Simulation summary

At the r²SCAN level, germylsodium (Pnma) shows a magnetic moment of 0.00 Bohr magnetons per atom.
According to r2SCANh, LiBiSe2 (P-3m1) has a computed Eg^dir of 1.87 eV and a ρ_calc of 6.37 g/cm³.
At the r²SCAN level, Mn4FeCo7Si4 (P-43m) shows a formation energy of -0.44 eV/atom.
At the r2SCAN+rVV10 level, Ti2N2IF (C2/c) shows a B0 of 47 GPa.
At the r²SCAN level, Th(PO4)F (P21/c) shows a formation energy of -3.40 eV/atom.
According to r2SCAN+rVV10, quasi-harmonic to first order, Rb2NaYF6 (I4/m) has a r²SCAN orientation-averaged coefficient of linear thermal expansion at room temperature of 28.4 ppm/K and a Grüneisen γ (300 K, r²SCAN) of 1.62.
According to GGA-PBE, Mg2Ag (Pnma) has a magnetic moment of 0.00 Bohr magnetons per atom.
According to r²SCAN, Li9Ir5Ga4 (P-3m1) has a ρ_calc of 9.21 g/cm³, an energy above the convex hull of competing phases of 50 meV/atom, a cohesive energy Ec of 3.77 eV/atom and a density of states at the Fermi level of 0.25 per eV per atom.
According to r²SCAN, Ce4NiSb4 (Immm) has a computed electronic band gap of 0.00 eV.
According to HSE, Li3AuS2 (Ibam) has a computed Eg^dir of 2.81 eV.
At the r²SCAN level, Re7Os2B3 (P-6m2) shows a magnetic moment of 0.00 Bohr magnetons per atom.
According to r2SCAN+U, Cs2RbMnO4 (P21/m) (remark: the magnetic order is undecided) has a magnetic moment of 0.00 Bohr magnetons per atom.